Computed values

monoclinic HfO2, defect pair of the hydrogen interstitial and yttrium on the hafnium site, charge -1, spin 1/2, about C1 symmetry, nucleus: Hf with 7 O at 2.07 to 2.25 Å, 3.19 Å from the atom with the most spin | DD-PBE0 on HSE06 geometries (remark: hardly checked against measurements for such a metal; this charge is never the stable one; the orbital term is left out, and may be large; the isotropic part lacks core polarization) | isotropic ¹⁷⁷Hf hyperfine coupling a -17.6 MHz | axial ¹⁷⁷Hf hyperfine coupling b (A∥ = a + 2b) 6.02 MHz